Simulation summary

* hexagonal GaRhSc (P-62m): r²SCAN single-crystal elastic constant C11 169 GPa, single-crystal elastic constant C12 130 GPa, single-crystal elastic constant C13 121 GPa, single-crystal elastic constant C33 131 GPa, single-crystal elastic constant C44 49.8 GPa
* orthorhombic AgCu4Sr (Cmmm): r²SCAN plasma frequency 5.94 eV, root-mean-square Fermi velocity 7.48 ×10⁵ m/s, ρ0λ product 11.4 ×10⁻¹⁶ Ω m², minimum plasma frequency 4.84 eV, maximum Drude plasma frequency 7.23 eV, ρ × λ (best axis) 8.10 ×10⁻¹⁶ Ω m²
* Rb2ReF7 (C2/c): r²SCAN mean net atomic charge of Rb from Bader analysis 0.93 e, mean net atomic charge of Re from Bader analysis 2.90 e, mean net atomic charge of F from Bader analysis -0.68 e
* triclinic U2Na5Cl12 (P-1): r2SCAN+U V/N 25.0 A^3/atom